[MS1] tetrataenite (FeNi), strained +2.4% in shear between [001] and [100]: density of states within about 0.2 eV of the Fermi level = 0.602 states/eV per atom, mean Fermi velocity = 5.109 10⁵ m/s, spin polarisation near the Fermi level = -48.59 %, largest spin moment on one atom = 2.793 μB, energy relative to the unstrained cell = 1.998 meV/atom, shear stress = 2.530 GPa [measured: unstrained Fe0.5Ni0.5 (alloy, Fm-3m): ordered moment 2.54 μB (single crystal, for Fe, 300 K, disordered, neutron scattering)]
[r2SCAN+D3(BJ)-ATM] Sc6RhP2 [P-62m]: density of states within about 0.2 eV of the Fermi level = 1.263 states/eV per atom
[LDA+U] rutile TaO2 [P42/mnm]: density of states within about 0.2 eV of the Fermi level = 0.414 states/eV per atom
[r2SCAN] beta-MoGe2 [I4/mmm], +1.6% uniaxial strain along [001]: density of states within about 0.2 eV of the Fermi level = 0.193 states/eV per atom, mean Fermi velocity = 4.128 10⁵ m/s, energy relative to the unstrained cell = 4.045 meV/atom, uniaxial stress, positive in tension = 5.016 GPa
[PBEsol] MgIr2In [Fm-3m]: density of states within about 0.2 eV of the Fermi level = 0.292 states/eV per atom, mean Fermi velocity = 8.823 10⁵ m/s, Drude plasma energy (mean over directions) = 6.348 eV, resistivity times mean free path, ρλ (mean over directions) = 11.45 10⁻¹⁶ Ω m²
[LDA] trigonal TaTi2C3 [No. 164]: density of states within about 0.2 eV of the Fermi level = 0.258 states/eV per atom
[r2SCAN] rhombohedral TaO [No. 166]: density of states within about 0.2 eV of the Fermi level = 0.404 states/eV per atom, mean Fermi velocity = 8.165 10⁵ m/s
[r2SCAN+SOC] YZnSn2 [P4/nmm], +1% biaxial strain in the (001) plane: density of states within about 0.2 eV of the Fermi level = 0.371 states/eV per atom, energy relative to the unstrained cell = 1.735 meV/atom, mean in-plane stress, positive in tension = 1.219 GPa
[LDA] trigonal Pt2TaS3Se3 [No. 156]: density of states within about 0.2 eV of the Fermi level = 0.262 states/eV per atom
[OFR2] MgZn2Ge3 [Cmmm]: density of states within about 0.2 eV of the Fermi level = 0.361 states/eV per atom
[mBEEF] orthorhombic PdPtMgSi [No. 47]: density of states within about 0.2 eV of the Fermi level = 0.386 states/eV per atom, mean Fermi velocity = 7.233 10⁵ m/s
[rVV10] rhombohedral Zr2Mg3 [No. 166], +3% biaxial strain parallel to (0001), zero out-of-plane strain: density of states within about 0.2 eV of the Fermi level = 0.706 states/eV per atom, energy relative to the unstrained cell = 16.18 meV/atom, mean in-plane stress, positive in tension = 3.583 GPa
[LDA] CaNi3Al2 [P6/mmm]: density of states within about 0.2 eV of the Fermi level = 0.333 states/eV per atom
[r2SCAN] tetragonal Rh5Ag2 [No. 139], uniaxial [001] strain of +1%: density of states within about 0.2 eV of the Fermi level = 1.117 states/eV per atom, energy relative to the unstrained cell = 0.809 meV/atom, uniaxial stress, positive in tension = 1.746 GPa
[rSCAN] ZrCuSn [P63mc]: density of states within about 0.2 eV of the Fermi level = 0.353 states/eV per atom
[r2SCAN+rVV10] β-AlCo, strained +1.5% in shear between [001] and [110]: density of states within about 0.2 eV of the Fermi level = 0.394 states/eV per atom, mean Fermi velocity = 3.174 10⁵ m/s, energy relative to the unstrained cell = 1.272 meV/atom, shear stress = 2.462 GPa
[r2SCAN] orthorhombic InCu2Ba2 [No. 71], lattice parameters set to Ba2Ag2In values: density of states within about 0.2 eV of the Fermi level = 0.714 states/eV per atom, Drude plasma energy (mean over directions) = 3.520 eV, resistivity times mean free path, ρλ (mean over directions) = 18.63 10⁻¹⁶ Ω m²
[PBEsol] cubic PdPtCa2 [No. 225]: density of states within about 0.2 eV of the Fermi level = 0.245 states/eV per atom, mean Fermi velocity = 5.363 10⁵ m/s
[vdW-DF-cx] CoAu5 [Cmmm] (remark: not the ground state): density of states within about 0.2 eV of the Fermi level = 0.951 states/eV per atom, spin polarisation near the Fermi level = -69.68 %, largest spin moment on one atom = 1.826 μB
[BEEF-vdW] W4SiC2P [P-6m2]: density of states within about 0.2 eV of the Fermi level = 0.565 states/eV per atom
[GAM] TaRu5Si4 [P4/mmm], +1.5% biaxial strain in the (110) plane: density of states within about 0.2 eV of the Fermi level = 0.393 states/eV per atom, mean in-plane stress, positive in tension = 6.721 GPa
[PBEsol] hexagonal WC, -1.5% isotropic strain within the (11-20) plane: density of states within about 0.2 eV of the Fermi level = 0.151 states/eV per atom, mean Fermi velocity = 5.507 10⁵ m/s, energy relative to the unstrained cell = 13.48 meV/atom, mean in-plane stress, positive in tension = -14.40 GPa
[PBEsol] orthorhombic Hg3S2Se [No. 71]: density of states within about 0.2 eV of the Fermi level = 0.449 states/eV per atom, shear modulus (Hill average) = 22.36 GPa, Young's modulus (Hill average) = 61.20 GPa, Poisson's ratio (Hill average) = 0.369, longitudinal speed of sound in a polycrystal = 3.318 km/s, transverse speed of sound in a polycrystal = 1.513 km/s
[optB88-vdW] trigonal VZrCSi [No. 164], lattice parameters set to TiVCSi values: density of states within about 0.2 eV of the Fermi level = 0.411 states/eV per atom
[HISS] CrSnO2 [P63/mmc], +1.5% biaxial strain in the (11-20) plane, other dimensions held: density of states within about 0.2 eV of the Fermi level = 0.079 states/eV per atom, spin polarisation near the Fermi level = -1.17 %, largest spin moment on one atom = 2.674 μB, energy relative to the unstrained cell = 6.607 meV/atom, mean in-plane stress, positive in tension = 5.474 GPa
[PBEsol] tetragonal Cu3Sc2Ca [No. 123]: density of states within about 0.2 eV of the Fermi level = 0.773 states/eV per atom, shear modulus (Hill average) = 35.03 GPa, Young's modulus (Hill average) = 90.67 GPa, elastic constant C11 = 109.0 GPa, elastic constant C12 = 55.92 GPa, elastic constant C13 = 51.60 GPa
[PBEsol] tetragonal RuIrGe4 [No. 123]: density of states within about 0.2 eV of the Fermi level = 0.695 states/eV per atom
[PBEsol] monoclinic LiSeSbS [No. 6], lattice parameters set to LiSeAsS values: density of states within about 0.2 eV of the Fermi level = 0.021 states/eV per atom
[OFR2] tetragonal ordered Mg3Al0.5Ga0.5 [No. 123], lattice parameters set to Mg6AlSn values: density of states within about 0.2 eV of the Fermi level = 0.427 states/eV per atom
[HSE06+D3(BJ)] trigonal ReVS3Se [No. 156] (remark: doubtful: a missing or small moment may come from starting with too little spin, or none): density of states within about 0.2 eV of the Fermi level = 0.510 states/eV per atom
[HSE06] orthorhombic Pt2Hf [No. 63], lattice parameters set to TaPt2 values: density of states within about 0.2 eV of the Fermi level = 0.472 states/eV per atom
[rev-vdW-DF2] tetragonal AgBaGe3 [No. 107]: density of states within about 0.2 eV of the Fermi level = 0.310 states/eV per atom